Computed values

| Compound | Symmetry | System | Functional | Remark | Result |
|---|---|---|---|---|---|
| InGaZnO4 | P2/m | Se on O's site, Ga and Zn ordered in rows, charge +3, spin 1/2, on the O site with 1 Ga and 3 In at a mean 2.15 Å, about C1 symmetry, nucleus: In with 6 O at 2.15 to 2.27 Å, 3.2 Å from the atom with the most spin | PBEsol on HSE06 geometries | this charge is never the stable one | ¹¹⁵In nuclear quadrupole coupling constant 190 MHz; Voronoi atomic spin population ρ -0.002 electrons |
| cubic indium(III) oxide | - | nitrogen-silicon pair (N_{O}–Si_{In}), charge +1, spin 1/2, on the In site with 6 O at a mean 2.19 Å, about C1 symmetry, nucleus: In with 1 N at 2.12 Å and 4 O at 2.17 to 2.22 Å, 2.12 Å from the atom with the most spin | r2SCAN on HSE06 geometries | this charge is never the stable one; the sign means little, as η is near 1 | ¹¹⁵In nuclear quadrupole coupling constant 290 MHz |
| alpha-aluminum oxide | - | indium-for-aluminum substitution (In_{Al}), charge +1, spin 1/2, about C1 symmetry, nucleus: In with 6 O at 1.99 to 2.37 Å, part of the defect, 2.37 Å from the atom with the most spin | r2SCAN on HSE06 geometries | - | ¹¹⁵In nuclear quadrupole coupling constant 204 MHz; Voronoi atomic spin population ρ 0.005 electrons |
| ZnO (zinc(II) oxide) | - | indium-vacancy pair (In_{Zn}–V_{Zn}), charge 0, spin 1/2, about C1 symmetry, nucleus: In with 4 O at 1.98 to 2.16 Å, part of the defect, 4.56 Å from the atom with the most spin | DD-PBE0 on HSE06 geometries | - | ¹¹⁵In nuclear quadrupole coupling constant 262 MHz; Voronoi atomic spin population ρ 0.000 electrons |